Calculated properties

## MgZnO$_{2}$ (Pmc21) with W replacing 6.25% of the Zn atoms, i.e. 1.3×10²¹ W atoms per cm³, ordered alloy, periodic array of neutral dopants, at the undoped r2SCAN lattice, site symmetry 1, no spin-orbit coupling
DFT (r2SCAN) results
remark: not checked against measurements; another form is close in energy, and other methods may prefer it
computed centre of gravity of the minority-spin impurity band in the band gap above the top of the valence band: 2.20 eV
computed lowest energy of the in-gap impurity band in the minority-spin channel with respect to the valence band edge: 1.92 eV
computed energy from the top of the valence band to the top of the minority-spin impurity band within the bandgap: 2.27 eV
occupancy of the minority-spin in-gap impurity band: 100 %
weight of the minority-spin in-gap impurity states on the W site: 24 %
total projected weight on W's neighbors of the in-gap impurity states in the minority spin channel: 16 %